r²SCAN gives H at the Σ3(111)[1-10] coherent twin boundary in fcc Ir (interstitial, 5.21 solute atoms per nm²) (remark: the solute's site lies off the boundary plane) a minimum H-Ir internuclear distance of 1.97 Å, a Bader charge of the H solute of -0.04 e and a segregation-induced normal expansion of the grain boundary, relative to the undecorated boundary of 0.09 Å.